{"formula": "GaPN2O", "sg": "Cm", "case": "-1.5% biaxial strain in the (001) plane", "xc": "SevenNet-0 (machine-learned potential)", "energy relative to the unstrained cell [meV/atom]": 5.489, "mean in-plane stress, positive in tension [GPa]": -4.870}
{"formula": "Na2Mn2AsSb", "sg": "P4mm", "case": "-2.4% uniaxial strain along [110]", "xc": "PET-OMat-S (machine-learned potential)", "remark": "doubtful: it relaxed to a cell whose proportions differ from the given one's by over 8%", "energy relative to the unstrained cell [meV/atom]": 2.406, "uniaxial stress, positive in tension [GPa]": -1.699}
{"formula": "Cd4HgSe5", "sg": "I-4m2", "case": "+1% biaxial strain in the (100) plane", "xc": "DFT-r2SCAN", "energy relative to the unstrained cell [meV/atom]": 1.195, "mean in-plane stress, positive in tension [GPa]": 0.763}
{"formula": "SnO", "case": "sheet, +1% uniaxial strain along a shortest lattice vector, other dimensions held", "xc": "DFT-r2SCAN", "energy relative to the unstrained cell [meV/atom]": 0.281, "uniaxial stress, positive in tension [N/m]": 0.437}
{"formula": "Zn8S5Se3", "sg": "P3m1", "case": "+3% biaxial strain in the (0001) plane", "xc": "DFT-PBEsol", "energy relative to the unstrained cell [meV/atom]": 15.27, "mean in-plane stress, positive in tension [GPa]": 4.005}
{"formula": "α-Si3N4", "sg": "P31c", "case": "+2.4% biaxial strain in the (0001) plane", "xc": "SevenNet-0+D3(BJ) (machine-learned potential)", "energy relative to the unstrained cell [meV/atom]": 17.59, "mean in-plane stress, positive in tension [GPa]": 10.89}
{"formula": "WS2", "case": "free-standing 2D crystal, +2% biaxial strain in its plane", "xc": "GFN1-xTB (tight binding)", "energy relative to the unstrained cell [meV/atom]": 9.974, "mean in-plane stress, positive in tension [N/m]": 2.586}
{"formula": "tetragonal rutile SnO2", "case": "+1% biaxial strain in the (001) plane", "xc": "DFT-PBE", "energy relative to the unstrained cell [meV/atom]": 1.775, "mean in-plane stress, positive in tension [GPa]": 2.515}